DFT results

AlxGa1−xAs (x = 0.3125)/GaAs1−xSbx (x = 0.0625) (substrate: GaAs(001)) by HSE06 + spin-orbit coupling => conduction-band offset (GaAs0.9375Sb0.0625 minus Al0.3125Ga0.6875As) -0.293 eV, valence-band offset (Al0.3125Ga0.6875As minus GaAs0.9375Sb0.0625) -0.292 eV, calculated bandgap of Al0.3125Ga0.6875As 1.718 eV, calculated bandgap of GaAs0.9375Sb0.0625 1.133 eV
In0.625Al0.0625Ga0.3125As/In0.25Ga0.75As0.5625Sb0.4375 (substrate: InP(001)) by HSE06 + spin-orbit coupling => conduction-band offset (In0.25Ga0.75As0.5625Sb0.4375 minus In0.625Al0.0625Ga0.3125As) 0.314 eV, valence-band offset (In0.625Al0.0625Ga0.3125As minus In0.25Ga0.75As0.5625Sb0.4375) -0.453 eV, calculated bandgap of In0.625Al0.0625Ga0.3125As 0.630 eV, calculated bandgap of In0.25Ga0.75As0.5625Sb0.4375 0.491 eV
Ru2Si on Si(110), with segregated Ga by DFT (r2SCAN) => specific interface energy γ_i -0.21 J/m2
SrS(100) with an orthorhombic BaTiO3(010) overlayer by r2SCAN+rVV10 => ideal work of separation 0.53 J/m2, d_min (film–substrate) 2.47 angstrom, dipole potential step across the interface 0.45 eV
Re(0001) on Al-ended Ti2AlC(0001) (211 MAX structure) by r2SCAN+rVV10 (remark: this method failed its lab check) => ideal work of separation 4.06 J/m2, adhesion energy W_ad (capped at twice the metal's surface energy) 4.06 J/m2, Young's contact angle 75 deg
a-Ta0.6La0.4O2.1/AlGaAs2 interface by dielectric-dependent PBE0 (remark: a learned potential made the glass; this method failed its lab check) => calculated insulator band gap 5.865 eV
film of largely disordered TiZr on a-HfO2, with 7 interfacial O atoms per nm² by r2SCAN with HSE06 band edges (remark: a learned potential made the glass; doubtful) => Φ_Bp 4.492 eV
NbCo2 on ZnO(0001) by r2SCAN with HSE06 band edges (remark: this method failed its lab check) => Φ_Bn -1.12 eV, Φ_Bp 3.62 eV
GdSi on BeTe(110) by DFT (r2SCAN) => specific interface energy γ_i -0.71 J/m2
P-421m BaSe3(001) on Fd-3m La2Zr2O7(110) by r2SCAN+rVV10 => ideal work of separation 0.35 J/m2, d_min (film–substrate) 2.45 angstrom, dipole potential step across the interface 0.99 eV
Nb3Au(111) with a CuAl2(110) overlayer by r2SCAN+rVV10 => ideal work of separation 3.93 J/m2, d_min (film–substrate) 2.51 angstrom, contact potential difference Φ(CuAl2) − Φ(Nb3Au) 0.51 eV
cubic ZnS(110) with a PtO2(110) overlayer by r2SCAN+rVV10 => ideal work of separation 1.42 J/m2, d_min (film–substrate) 1.66 angstrom, dipole potential step across the interface 2.19 eV
cubic CdSe(100) with a BiOF(001) overlayer by r2SCAN+rVV10 with HSE06 band edges => valence-band offset (BiOF minus CdSe) -2.26 eV
Bi(0001) on SiC(10−10) (4H structure) by r2SCAN+rVV10 => interface spacing 1.72 angstrom
SiO2(amorphous)/HfO2(largely crystalline) with a layer of 75% Ti–25% Eu mixed oxide by r2SCAN with HSE06's opening (remark: a learned potential made the glass; 4f levels left out) => calculated electronic band gap of the slab model 4.167 eV
SiS2(110) with a Cu6Sn5(001) overlayer by r2SCAN+rVV10 (remark: this method failed a lab check: work of separation) => ideal work of separation 0.26 J/m2